crystal & space group & case & theory & remark & result \\
\hline
pristine Si(100) in the p(2×2) asymmetric-dimer structure & - & band of the umbrella of CH3 bonded to Si (3 modes per cell) at the reacting site after the step SiMe3(NMe2) → SiMe3* + NMe2*, 1.2 nm² cell & PBEsol & the product may have lower forms & intensity-weighted average harmonic wavenumber 1190 cm^-1 \\
a-SiO$_{2}$ (4.1 OH/nm²) & - & band of the antisymmetric C-H stretch of CH2 bonded to C and Si (mixed with the antisymmetric C-H stretch of CH2 bonded to two C; one mode per cell) at the reacting site after the step O-H* + Si(nPr)Cl3 → O-Si(nPr)Cl2* + HCl, 1.5 nm² cell & r2SCAN+rVV10 & such values missed their lab check in r2SCAN+rVV10; one small patch, and a learned potential made the glass; the product may have lower forms & band position (harmonic approximation) 3058 cm^-1; anharmonicity-corrected wavenumber (Morse model) 2929 cm^-1; vibrational wavenumber in the harmonic approximation with hydrogen exchanged for deuterium 2263 cm^-1 \\
bixbyite indium oxide & No. 206 & pair made of a C substitutional on O and a missing O atom ($\mathrm{C_{O}}$–$\mathrm{v_{O}}$), charge 0, C1 symmetry, local vibrational mode: the only one found about its light atoms & PBEsol at r2SCAN's lattice & its lab check passed, but had no case like this; the defect has a further local mode, which wasn't calculated & harmonic wavenumber ν̃ 720 cm^-1 \\
β-Si$_{3}$N$_{4}$(0001) with surface densities of 6.0 nm⁻² for NH$_{2}$ and 6.0 nm⁻² for NH & - & band of the antisymmetric Si-N stretch of N bonded to Hf and two Si (one mode per cell) at the reacting site after the step N-HfCl3* + NH3 → N-HfCl2(NH2)* + HCl (earlier: HfCl4 binds at N-H and loses Cl as HCl), 1.5 nm² cell & PBEsol & such values missed their lab check in r2SCAN+rVV10; the product may have lower forms & band position (harmonic approximation) 1051 cm^-1 \\
monoclinic HfO2 & P21/c & Ta on Hf's site next to interstitial H, charge 0, C1 symmetry, local vibrational mode: the highest of 3, mainly a stretch of Ta-H & RPBE at r2SCAN's lattice & - & harmonic wavenumber ν̃ 1835 cm^-1 \\
4H-SiC & P63mc & interstitial H next to interstitial H, 4H polytype, charge 0, C3v symmetry, local vibrational mode: the highest of 3, mainly a stretch of H-H & RPBE at r2SCAN's lattice & - & harmonic wavenumber ν̃ 3938 cm^-1 \\
gaseous MoOS & - & name: oxosulfidomolybdenum & ωB97X-D3(BJ) & - & mode 1 harmonic frequency (3 modes sorted low to high) 227 cm^-1; mode 2 harmonic frequency (3 modes sorted low to high) 580 cm^-1; mode 3 harmonic frequency (3 modes sorted low to high) 1045 cm^-1 \\
Ge(100)-(2×1), with one OH and one H on each dimer, and every OH on the same side of the row & - & gain peak (mostly the antisymmetric C-H stretch of CH3 bonded to C; the higher in wavenumber of 2 such) in the infrared difference spectrum (after less before, reacting groups only, field normal to the surface, 20 cm-1 line width) of the step O-H* + Hf(NEtMe)4 → O-Hf(NEtMe)3* + HNEtMe, 1.3 nm² cell & r2SCAN+rVV10 & the product may have lower forms & band position (harmonic approximation) 3083 cm^-1 \\
gaseous PtOF⁻ & - & triplet, anion of: fluorooxoplatinum & ωB97X-D3(BJ) & - & mode 1 harmonic frequency (4 modes sorted low to high) 190 cm^-1; mode 2 harmonic frequency (4 modes sorted low to high) 191 cm^-1; mode 3 harmonic frequency (4 modes sorted low to high) 538 cm^-1; mode 4 harmonic frequency (4 modes sorted low to high) 889 cm^-1 \\